| Crystal | Symmetry | Functional | Result |
|---|---|---|---|
| hexagonal La3CuGaSe7 (lanthanum copper gallium selenide) | P6_3, #173 | r2SCAN+rVV10 | nearest neighbours (Cu–Se) 2.35 Å; nearest neighbours (Ga–Se) 2.36 Å; nearest neighbours (La–Se) 3.00 Å |
| orthorhombic CeNi5Si2 (cerium nickel silicide) | Immm, #71 | r2SCAN meta-GGA | nearest neighbours (Ni–Si) 2.20 Å; nearest neighbours (Ce–Si) 2.98 Å |
| monoclinic Ce3NdY2N6 (cerium neodymium yttrium nitride) | C2/m, #12 | r2SCAN meta-GGA | nearest neighbours (Ce–N) 2.46 Å; nearest neighbours (Y–N) 2.49 Å; nearest neighbours (Nd–N) 2.56 Å |
| orthorhombic Ba2Ga6O11 (barium gallium oxide) | Pnnm, #58 | r2SCAN meta-GGA | nearest neighbours (Ga–O) 1.82 Å; nearest neighbours (Ba–O) 2.63 Å |
| orthorhombic intermetallic Cu2AgAl | Pmmn, #59 | r2SCAN meta-GGA | nearest neighbours (Cu–Al) 2.57 Å; nearest neighbours (Cu–Ag) 2.69 Å |
| tetragonal intermetallic Sc5Ni4Pt | P4/mmm, #123 | r2SCAN meta-GGA | nearest neighbours (Sc–Ni) 2.73 Å; nearest neighbours (Sc–Pt) 2.82 Å |
| triclinic RbAg(SO4)2 | P-1, #2 | r2SCAN meta-GGA | nearest neighbours (S–O) 1.44 Å; nearest neighbours (Ag–O) 2.02 Å; nearest neighbours (Rb–O) 3.00 Å |
| Yb(CH3ON)2(HCO2)3 | C2 | r2SCAN meta-GGA | nearest neighbours (N–H) 1.01 Å; nearest neighbours (H–C) 1.09 Å; nearest neighbours (C–O) 1.25 Å; nearest neighbours (Yb–O) 2.27 Å |
| tetragonal intermetallic MgAu3Zn2 | P4/mmm, #123 | r2SCAN meta-GGA | nearest neighbours (Au–Zn) 2.73 Å; nearest neighbours (Mg–Au) 2.83 Å |
| monoclinic intermetallic La4Ni2Al5 | P2/m, #10 | r2SCAN meta-GGA | nearest neighbours (Al–Al) 2.69 Å; nearest neighbours (Ni–Al) 2.71 Å; nearest neighbours (La–Ni) 2.91 Å |
| trigonal BaAg2Se2 (barium silver selenide) | P-3m1, #164 | r2SCAN+rVV10 | nearest neighbours (Ag–Se) 2.74 Å; nearest neighbours (Ba–Se) 3.23 Å |
| YMgNi2In4 | Amm2 | r2SCAN meta-GGA | nearest neighbours (Ni–In) 2.63 Å; nearest neighbours (Mg–Ni) 2.76 Å; nearest neighbours (Y–Ni) 2.84 Å |
| tetragonal LaRuAl4Ge2 (lanthanum ruthenium aluminum germanide) | P4/mmm, #123 | r2SCAN meta-GGA | nearest neighbours (Ge–Ge) 2.47 Å; nearest neighbours (Ru–Al) 2.50 Å; nearest neighbours (La–Ge) 3.24 Å |
| monoclinic Zn3GeF8 | Cm, #8 | r2SCAN meta-GGA | nearest neighbours (Ge–F) 1.82 Å; nearest neighbours (Zn–F) 1.85 Å |
| orthorhombic intermetallic Ni3Bi2 | Ibam, #72 | r2SCAN meta-GGA | nearest neighbours (Ni–Ni) 2.22 Å; nearest neighbours (Ni–Bi) 2.65 Å |
| YAu3Al2 | Cmmm | r2SCAN meta-GGA | nearest neighbours (Au–Al) 2.66 Å; nearest neighbours (Y–Au) 3.02 Å |
| K2SnS2 | P21/c | r2SCAN+rVV10 | nearest neighbours (Sn–S) 2.55 Å; nearest neighbours (K–S) 3.13 Å |
| Sc4C2TeS | P-6m2 | r2SCAN meta-GGA | nearest neighbours (Sc–C) 2.33 Å; nearest neighbours (Sc–S) 2.66 Å; nearest neighbours (Sc–Te) 2.97 Å |
| monoclinic CaCuV2O7 (calcium copper vanadium oxide) | P2/c, #13 | r2SCAN+U | nearest neighbours (V–O) 1.63 Å; nearest neighbours (Cu–O) 1.92 Å; nearest neighbours (Ca–O) 2.28 Å |
| Ba2Pt2In3Sn | Cm | r2SCAN meta-GGA | nearest neighbours (Pt–Sn) 2.75 Å; nearest neighbours (Pt–In) 2.78 Å; nearest neighbours (Ba–Pt) 3.36 Å |
| FrTl2Cl3 | I4/mmm | r2SCAN+rVV10 | nearest neighbours (Tl–Cl) 3.03 Å; nearest neighbours (Fr–Cl) 3.33 Å |
| tetragonal EuAm3V4O16 (europium americium vanadium oxide) | P-4m2, #115 | r2SCAN meta-GGA | nearest neighbours (V–O) 1.70 Å; nearest neighbours (Am–O) 2.35 Å; nearest neighbours (Eu–O) 2.38 Å |
| monoclinic K2DyTmTe4 (potassium dysprosium thulium telluride) | P2/m, #10 | r2SCAN+rVV10 | nearest neighbours (Tm–Te) 3.06 Å; nearest neighbours (Dy–Te) 3.08 Å; nearest neighbours (K–Te) 3.46 Å |
| trigonal intermetallic LaScPd2Zn2 | P-3m1, #164 | r2SCAN meta-GGA | nearest neighbours (Pd–Zn) 2.56 Å; nearest neighbours (Sc–Zn) 2.91 Å; nearest neighbours (La–Pd) 3.31 Å |
| triclinic Mn12O7F17 | P1, #1 | r2SCAN+U | nearest neighbours (Mn–O) 1.84 Å; nearest neighbours (Mn–F) 1.95 Å |
| orthorhombic intermetallic Pd8AuAl2 | Immm, #71 | r2SCAN meta-GGA | nearest neighbours (Pd–Al) 2.55 Å; nearest neighbours (Pd–Pd) 2.67 Å; nearest neighbours (Pd–Au) 2.74 Å |
| monoclinic RaMnOsO6 (radium manganese osmium oxide) | C2, #5 | r2SCAN+U | nearest neighbours (Os–O) 1.88 Å; nearest neighbours (Mn–O) 1.89 Å; nearest neighbours (Ra–O) 2.73 Å |
| Rb2CuBrCl3 | Aea2 | r2SCAN+rVV10 | nearest neighbours (Cu–Cl) 2.27 Å; nearest neighbours (Cu–Br) 2.54 Å; nearest neighbours (Rb–Cl) 3.30 Å |
| cubic Sc6TiS8 (scandium titanium sulfide) | Fm-3m, #225 | r2SCAN meta-GGA | nearest neighbours (Ti–S) 2.56 Å; nearest neighbours (Sc–S) 2.59 Å |
| triclinic C16H11BrI2Te | P-1, #2 | r2SCAN+rVV10 | nearest neighbours (C–H) 1.08 Å; nearest neighbours (C–C) 1.37 Å; nearest neighbours (C–Br) 1.91 Å; nearest neighbours (C–Te) 2.14 Å; nearest neighbours (Te–I) 2.93 Å |
| GeNTe | C2/m | r2SCAN+rVV10 | nearest neighbours (N–N) 1.10 Å; nearest neighbours (Ge–Te) 2.69 Å |
| orthorhombic intermetallic LaCo5 | Imma, #74 | r2SCAN meta-GGA | nearest neighbours (Co–Co) 2.38 Å; nearest neighbours (La–Co) 2.84 Å |